Rh(100) with adsorbed CHCCHCHO was studied in r²SCAN+rVV10//rev-vdW-DF2 (remark: the same calculation in rev-vdW-DF2 missed its lab check), where its E$_{f}$ [CH$_{4}$(g)/H$_{2}$O(g)/H$_{2}$(g) reference] equals 3.75 eV.
Within r²SCAN on HSE06 geometries, a complex of Mg on the Hf site and C on the O site (Mg$_{Hf}$–C$_{O}$) in monoclinic HfO$_{2}$ in P2$_{1}$/c (charge 0, spin 1, on the O site with 3 Hf at a mean 2.08 Å, about C1 symmetry, nucleus: Mg with 6 O at 1.99 to 2.31 Å and 1 C at 2.36 Å, part of the defect, 2.36 Å from the atom with the most spin) (remark: the ground state is unsure; the sign means little, as η is near 1) is found to have a ²⁵Mg NQCC of 3.97 MHz.
Within r²SCAN on r²SCAN+rVV10 geometries, the reaction Si-O + H2S → Si-SH + H-O of one molecule with one Si-O bond in Si$_{30}$C$_{10}$O$_{55}$H$_{30}$ model of organosilicate glass (SiCOH) with a methyl-to-silicon ratio of 1:3 (scissile bond 1.63 Å, one site picked for low product energy, Si reaction center bound to 3 O and 1 C, departing O bound to 2 Si at 151° from the scissile bond) (remark: barely checked against measurements; the glass is a bond-switching model; probably about 0.2 eV too low, to judge by coupled cluster on molecules) is found to have a transition state energy E$_{TS}$ (referenced to the free gas and pristine glass) of 1.92 eV and a transition-state energy above the molecule's lowest state beside the bond of 1.59 eV.
Within LAK on r²SCAN geometries, an In atom (neighbours O at 2.00, 2.06, 2.12 and 2.13 Å; nearest metal In at 3.20 Å; 2.42 Å from the defect) at an O vacancy holding one H (charge 0; as H on metal; the missing O was bonded to 3 In; nearest metals In at 2.2 Å, In at 2.3 Å, In at 2.4 Å, Zn at 3.2 Å and In at 3.7 Å) in a-InGaZnO$_{4}$ at a low density of 4.75 g/cm³ (remark: a learned potential made the glass; it may ionize in a larger cell; this form is never the stable one in HSE06) is found to have a l = 0 component of the spin population in the atom's PAW augmentation sphere of -0.005 electrons, a p-orbital spin population in the atom's PAW sphere of -0.008 electrons and a l = 2 spin population in the atom's PAW augmentation sphere of 0.003 electrons.
A B-on-N antisite (B$_{N}$) in c-BN (q = -1, S = 1/2, approximately C_3v symmetry) was studied in PBEsol on HSE06 geometries, where its total spin-up minus spin-down population of the B atoms equals 0.76 electrons and its total spin-up minus spin-down population of the N atoms equals 0.24 electrons.
Within PBEsol ΔSCF on HSE06 geometries, an Al atom (bonded to 1 H at 1.60 Å and 3 O at 1.72 to 1.80 Å; bonded to the added H; 4.3 Å into the amorphous Al2O3 from the interface at the Ga face (0001) of Al0.25Ga0.75N) at interstitial H (charge -1; 3.4 Å into the amorphous Al2O3 from the interface at the Ga face (0001) of Al0.25Ga0.75N) in a stack of Al$_{2}$O$_{3}$-covered Al$_{0.25}$Ga$_{0.75}$N(0001) (remark: atoms' shifts narrowly missed their lab check; one small model of the interface; the glass has partly ordered; the frozen core made Al's shifts 12% off in test molecules; includes this model's interface dipole) is found to have an Al 2p core-level shift relative to the mean binding energy inside defect-free Al$_{0.25}$Ga$_{0.75}$N of 0.92 eV, an Al 2p core-level shift in the initial-state approximation, relative to the average for atoms inside the Al$_{0.25}$Ga$_{0.75}$N in the absence of the defect of 0.34 eV and a total Al 2p BE shift minus its initial-state part (ref. mean line inside defect-free Al$_{0.25}$Ga$_{0.75}$N) of 0.58 eV.
Within DFT (r2SCAN), a complex of Y on the Zr site and Ga on the Zr site (Y$_{Zr}$–Ga$_{Zr}$) in baddeleyite (O$_{2}$Zr) (q = -2) is found to have a Bader charge on a single O atom at 0.8 Å from the defect centre of -1.33 e, a Bader charge on a single O atom at 2.2 Å from the defect centre of -1.30 e, a Bader charge on a single O atom at 2.4 Å from the defect centre of -1.30 e, a Bader charge on a single O atom at 2.5 Å from the defect centre of -1.38 e, a Bader charge on a single Zr atom at 2.8 Å from the defect centre of 2.65 e and a Bader charge on a single O atom at 3.0 Å from the defect centre of -1.37 e.
A C atom (in C2H6Al; bonded to 3 H and Al; one of 2 alike) of the adsorbed product of the step O-H* + AlMe3 → O-AlMe2* + CH4 on (OH + H)/GaAs(110) (one Ga-OH bond per top Ga, one As-H bond per top As) (surface concentration Γ = 0.74 nm⁻²) was studied in PBEsol ΔSCF on r²SCAN+rVV10 geometries (remark: not checked against measurements; the surface is metastable, as it has a lower form; the product may have lower forms), where its C 1s CLS (reference: C bonded to 3 H and Al in TMAl gas) equals -1.95 eV.
Within hybrid DFT (HSE06), a complex of Mg on the Al site and C on the N site (Mg$_{Al}$–C$_{N}$) in wurtzite AlN (charge 0, spin 1, about Cs symmetry, nucleus: N with 4 Al at 1.88 to 1.90 Å, 2.97 Å from the atom with the most spin, mean of 2 alike) (remark: the ground state is unsure) is found to have a ¹⁴N isotropic hyperfine coupling constant of 3.37 MHz, a ¹⁴N dipolar HFCC A$_{dip}$ (A∥ = A$_{iso}$ + 2A_dip) of 1.83 MHz, a net spin within the atom's Voronoi cell of 0.063 electrons, a local s-channel spin population (PAW-sphere projection) of 0.003 electrons and a p-orbital spin population in the atom's PAW sphere of 0.045 electrons.
The ligand transfer F* + CH3COOH → CH3COO* + HF, which hands CH3COO to a top Zr atom (originally bonded to 6 F) on β-ZrF4(100) (1.54 nm² cell) was studied in r²SCAN+rVV10, where its zero-point vibrational energy correction to the barrier from the adsorbed state equals -0.08 eV, its difference in zero-point vibrational energy between the transition state and the separated reactants equals 0.00 eV and its zero-point correction to the adsorption energy before reaction equals 0.08 eV.
Within hybrid DFT (HSE06), Ni on the Hf site (Ni$_{Hf}$) in hafnon (HfO$_{4}$Si) (q = -1, S = 3/2, approximate Cs symmetry) is found to have a total spin-up minus spin-down population of the Hf atoms of 0.00 electrons, a total spin-up minus spin-down population of the Ni atoms of 2.19 electrons, a total spin-up minus spin-down population of the O atoms of 0.79 electrons and a total spin-up minus spin-down population of the Si atoms of 0.02 electrons.
A complex of Si on the Hf site and C on the O site (Si$_{Hf}$–C$_{O}$) in ordered Hf$_{0.5}$Zr$_{0.5}$O$_{2}$ in Pc (polar orthorhombic phase, Hf and Zr in alternate (001) planes, charge -2, at a 4-fold site of O, C1 symmetry, local vibrational mode: the 3rd highest of 3) was studied in DFT (r2SCAN) (remark: its lab check passed, but had no case like this; the structure may be metastable in r2SCAN; may lie within the host's longitudinal optical band), where its ²⁸Si→³⁰Si isotope shift of the harmonic frequency for the defect's Si atom equals -4.9 cm^-1 and its harmonic isotopic shift Δν relative to ¹²C on ¹³C labeling of the defect's C atom equals -3.7 cm^-1.
solid Ru(C11H19Si)2 (C11H19Si has SMILES CC1(C)C=C[C-]([Si](C)(C)C)C=C1) (molecular solid, space group: P21/c, formula units per primitive cell: 8, packing: hypothetical, from the Fe analog) was studied in rev-vdW-DF2 (remark: this method missed its lab check on differences between like compounds; this functional's sublimation energies depend on the pseudopotentials), where its static-lattice sublimation energy equals 118.2 kJ mol⁻¹, its ΔH$_{sub}$(298 K) estimated as ΔE$_{static}$ − 2RT equals 113.3 kJ mol⁻¹, its cohesive energy of the crystal relative to unrelaxed molecules equals 129.8 kJ mol⁻¹ and its energy of the gas-phase optimised molecule relative to the isolated molecule in its crystal conformation equals -11.5 kJ mol⁻¹.
Within RPBE on rescaled r²SCAN geometries, an extra Ar atom in amorphous Ta36Si14N50 (in one cell, at the most stable site, with nearby atoms N 2.55, N 2.57, N 2.80, N 2.81, Si 2.82, N 2.85, Si 2.89, Ta 3.05, Ta 3.14, Ta 3.25, Ta 3.41, Ta 3.55, Ta 3.74, Ta 3.88 Å away, without zero-point energy) (remark: not checked against measurements; a learned potential made the glass) is found to have a minimum solution energy per Ar atom, referenced to gaseous Ar of 3.62 eV.
Within DD-PBE0 on HSE06 geometries, C on O's site in bixbyite In2O3 in Ia-3 (charge +3, spin 1/2, about C1 symmetry, nucleus: In with 5 O at 2.09 to 2.14 Å, 3.64 Å from the atom with the most spin) (remark: this charge is never the stable one; the isotropic part lacks core polarization) is found to have an isotropic part of the ¹¹⁵In hyperfine interaction of 71.2 MHz and an axial component of the ¹¹⁵In hyperfine tensor, (A∥ − a$_{iso}$)/2 of 0.96 MHz.
Within RPBE on rescaled r²SCAN geometries, an extra Cl atom in amorphous Ti42C17N41 (in one cell, at the most stable site, with nearby atoms Ti 2.58, Ti 2.86, Ti 2.87, N 2.95, Ti 3.05, Ti 3.17 Å away, without zero-point energy) (remark: not checked against measurements; a site's energy may be too low, if the glass itself settled; a most stable site has a host atom moved to another place, and a lower one may have been missed; a learned potential made the glass) is found to have an incorporation energy per atom at the most stable site (Cl$_{2}$ gas reference) of -0.68 eV.
Within r²SCAN+rVV10//rev-vdW-DF2, Al(CH3)3 adsorbed on Al-terminated θ-CuAl2(001) precovered with 2.2 Me-amd per nm² (1.83 nm² cell, Me-amd: N,N'-dimethylacetamidinate) (remark: the same calculation in rev-vdW-DF2 missed its lab check on clean surfaces; the layer has a lower arrangement that the search missed) is found to have an adsorption energy ΔE$_{ads}$ (exothermic negative) of -1.25 eV.
Interstitial Mo in Al8SbAs7 in F-43m (an ordered alloy) was studied in G₀W₀@r²SCAN + r²SCAN relaxation energies (remark: a lower state may be missing; less sure for a partly filled d or f shell; not converged with the cell's size; not checked against measurements), where its donor level (+/0) above E$_{v}$ equals 1.06 eV.
Within hybrid DFT (HSE06), a complex of interstitial O and Al on the La site (O$_{i}$–Al$_{La}$) in hexagonal La$_{2}$O$_{3}$ (charge +1, spin 1/2, about C1 symmetry, nucleus: O with 1 O at 1.34 Å and 3 La at 2.57 to 3.18 Å, part of the defect and with the most spin) is found to have a ¹⁷O hyperfine coupling (A$_{xx}$ + A$_{yy}$ + A$_{zz}$)/3 of -49.7 MHz, a ¹⁷O anisotropic HFCC A$_{aniso}$ (A∥ = A$_{iso}$ + 2A_aniso) of -99.8 MHz, a ¹⁷O nuclear quadrupole coupling e²Qq/h of 16.0 MHz, a quadrupolar asymmetry parameter η$_{Q}$ of 0.75, a net spin within the atom's Voronoi cell of 0.555 electrons and a local s-channel spin population (PAW-sphere projection) of 0.010 electrons.
Within LDA on r²SCAN+rVV10 geometries, a shorted capacitor of polar (Pca21) Hf0.5Zr0.5O2 (001) between Mo(110) electrodes (8 cation planes thick, ordered alloy, bcc Mo strained to fit the film, abrupt single-domain model, polarization counted from cubic fluorite, with Sc in place of all the outermost cations and 1/2 O removed for each outermost cation at its top interface, at the top electrode) (remark: the same calculation in r2SCAN+rVV10 missed its lab check; includes any change in the interface's bonding) is found to have an n-type SBH difference between polarization states (away from minus toward the electrode) of 1.58 eV.
Within hybrid DFT (HSE06), a complex of N on the O site and Al on the Ge site (N$_{O}$–Al$_{Ge}$) in hexagonal GeO$_{2}$ (charge 0, spin 1, about C1 symmetry, nucleus: O with 2 Ge at 1.73 to 1.74 Å, 2.68 Å from the atom with the most spin) is found to have a ¹⁷O hyperfine coupling (A$_{xx}$ + A$_{yy}$ + A$_{zz}$)/3 of -8.92 MHz, a ¹⁷O anisotropic HFCC A$_{aniso}$ (A∥ = A$_{iso}$ + 2A_aniso) of -2.33 MHz, a ¹⁷O nuclear quadrupole coupling e²Qq/h of -7.50 MHz, a quadrupolar asymmetry parameter η$_{Q}$ of 0.56, a net spin within the atom's Voronoi cell of 0.028 electrons and a local s-channel spin population (PAW-sphere projection) of 0.002 electrons.
K on the Cd site (K$_{Cd}$) in greenockite (CdS) was studied in r²SCAN+rVV10 with HSE06 band edges + a polaron self-interaction correction (remark: a charge may not be stable; this method missed its lab check on levels), where its ZPL (e⁻ capture at q = 0) equals 1.58 eV, its relaxation energy for electron capture in charge state 0 equals 0.37 eV, its mean phonon energy ħω for electron capture at q = 0 equals 22 meV, its Huang–Rhys factor S (lower bound, electron capture, q = 0) equals 17.0, its classical electron capture barrier for charge state 0 equals 0.98 eV and its 300 K emission peak width (FWHM) for capture of a CBM electron by the 0 charge state equals 0.34 eV.
A complex of a vacant Mg site and Sc on the Mg site (Vac$_{Mg}$–Sc$_{Mg}$) in rock salt MgO (charge +1, spin 1, about C2v symmetry, nucleus: O with 6 Mg at 2.08 to 2.14 Å, 2.94 Å from the atom with the most spin, mean of 4 alike) was studied in r²SCAN on HSE06 geometries (remark: HSE06, which gave the structure, may spread the hole too far; in a test radical the isotropic part was over 25% off the all-electron value), where its ¹⁷O hyperfine coupling (A$_{xx}$ + A$_{yy}$ + A$_{zz}$)/3 equals -1.87 MHz and its ¹⁷O anisotropic HFCC A$_{aniso}$ (A∥ = A$_{iso}$ + 2A_aniso) equals -2.91 MHz.
Within r²SCAN+rVV10, the reaction Si-OH + CH3OH → Si-OCH3 + H2O of one molecule with one Si-OH bond in amorphous SiO$_{2}$ network averaging 1/6 OH group per Si atom (model stoichiometry Si$_{36}$O$_{75}$H$_{6}$) (at one 1.61 Å bond picked as typical, with the attacked Si bonded to 4 O, and the leaving O to 1 H and 1 Si at an angle of 123° to the bond, in the product) (remark: the glass is a bond-switching model) is found to have an interatomic distance from the attacked Si center to the O of the reacting molecule of 1.60 Å.
Within HSE06 on r²SCAN+rVV10 geometries, gallium and yttrium co-doped AlN, hexagonal BN-like polymorph with planarity enforced, 16.7% and 16.7% of cation sites respectively (fully relaxed, single Al$_{32}$Ga$_{8}$Y$_{8}$N$_{48}$ SQS) (remark: this method missed its lab check) is found to have a computed energy gap (counting any defect levels) of 3.25 eV.
Nb on the Sb site (Nb$_{Sb}$) in rhombohedral Sb$_{2}$Te$_{3}$ was studied in hybrid DFT (HSE06) (remark: a charge may not be stable; this method missed its lab check), where its upper limit of the stable charge-state range equals 2 e.
Within r²SCAN+rVV10, the band of the Si-O stretch of O bonded to Hf and Si (mixed with the Hf-O stretch of O bonded to Hf and Si; one mode per cell) at the reacting site after the step Hf-O-H* + AlMe3 → Hf-O-AlMe2* + CH4 (earlier: HfCl4 binds at O-H and loses Cl as HCl, then H2O replaces the grafted group's Cl with OH, releasing HCl (three times)) on α-cristobalite SiO$_{2}$(101) with a single-silanol density of 4.9 nm⁻² (in-plane cell area of 1.6 nm²) (remark: such values missed their lab check in r2SCAN+rVV10; the product may have lower forms) is found to have a wave number (harmonic) of 1026 cm^-1 and a harmonic frequency of the deuterated isotopologue (D replacing H) of 1030 cm^-1.
the reaction Ru(cod)(CO)3* → Ru(cyclo[CCH2CH2CHCHCH2CH2CH])(CO)3* + H* on Ru(0001) precovered with 10.1 H per nm² (1.59 nm² cell, cod: 1,5-cyclooctadiene) was studied in RPBE//rev-vdW-DF2 (remark: the barrier may be far too high, as the path may not begin at the reactant's lowest pose; the search may have missed a lower arrangement of the layer; only an estimate, as no saddle converged), where its transition-state energy relative to the gas-phase reactant equals 0.10 eV and its ΔΔE_TS (covered − clean, each vs. gas phase) equals 0.76 eV.
Within r²SCAN+rVV10//rev-vdW-DF2, Ta(CH$_{3}$)$_{3}$Cl$_{2}$* dissociation to Ta(CH$_{3}$)$_{3}$Cl* + Cl* on the (10-12) face of Si-terminated TaSi$_{2}$ carrying 6.5 CH$_{3}$ per nm² (in-plane cell area 1.53 nm²) (remark: the same calculation in rev-vdW-DF2 missed its lab check on clean surfaces' barriers; the surface itself rearranges; the saddle has no imaginary mode on a rigid slab; the layer rearranges into a higher form than its reference, and a lower one may exist) is found to have an E$_{a}$ from the adsorbed reactant of 1.95 eV.
octafluorocyclobutane adsorbed on GaN(0001), with NH2 on three in four of the top Ga atoms and NH3 on the rest (coverage 0.95 per nm², intact) was studied in r²SCAN+rVV10 (remark: not checked against measurements; the slab has an unscreened polarization field), where its adsorbate binding energy E$_{b}$ (more negative = stronger binding) equals -0.40 eV.
Within hybrid DFT (HSE06), a complex of a substitutional Zn dopant and a substitutional Sb dopant (Zn$_{Si}$–Sb$_{Si}$) in diamond cubic Si in Fd-3m (global-minimum configuration found for each charge state) is found to have a lowest eigenvalue of the elastic dipole tensor in charge state -1, with the Fermi level at the VBM (positive for lattice expansion) of 7.3 eV, a median eigenvalue of P$_{ij}$ for q = -1 and E$_{F}$ = E$_{v}$ (positive = lattice expansion) of 8.5 eV and an elastic dipole tensor, max. principal value (q = -1, E$_{F}$ at VBM, > 0 for expansion) of 8.5 eV.
Within HSE06-D3(BJ)//r²SCAN+rVV10, the ligand transfer F* + Al(CH3)3 → CH3* + AlF(CH3)2, which hands CH3 to a top Zn atom (originally bonded to 4 F and 1 O) on fluorinated wurtzite ZnO(10-10), with 11.9 F per nm² (1.34 nm² cell) (remark: r2SCAN+rVV10 missed its lab check on barriers; a higher saddle may lie on the way; a lower path may exist; a more strongly bound state lies off this path; the saddle may be that of another motion; the surface is metastable, as it has a lower form) is found to have an overall activation energy with desorption included, taken as the largest climb from any state to a later one of 1.48 eV.